{"formula": "Os2Al3", "sg": "I4/mmm", "case": "free-standing 0.36 nm thick (101) film, 6 atomic layers, both faces Al-terminated and cut 0.59 Å above the next Al layer", "xc": "PBEsol on rescaled r2SCAN geometries", "g(EF), electronic density of states per atom at the Fermi level [states/(eV atom)]": 0.461}
{"formula": "TaSi₂", "sg": "P6₂22, no. 180", "case": "freestanding 0.87-nm-thick (0001)-oriented thin film, 4-layer slab", "xc": "RPBE on rescaled r2SCAN geometries", "g(EF), electronic density of states per atom at the Fermi level [states/(eV atom)]": 0.725}
{"formula": "Ta₂N", "sg": "P-3m1, no. 164", "case": "suspended 0.46 nm diameter [0001]-oriented nanowire, 6 atoms/cell, cell formula Ta₄N₂", "xc": "r²SCAN", "remark": "magnetic here, unlike the bulk, perhaps spuriously; another spin state competes", "g(EF), electronic density of states per atom at the Fermi level [states/(eV atom)]": 0.414}
{"formula": "Pt2Al3", "sg": "P-3m1", "case": "free-standing 0.63 nm thick (01-12) film, 9 atomic layers", "xc": "RPBE on rescaled r2SCAN geometries", "g(EF), electronic density of states per atom at the Fermi level [states/(eV atom)]": 0.369}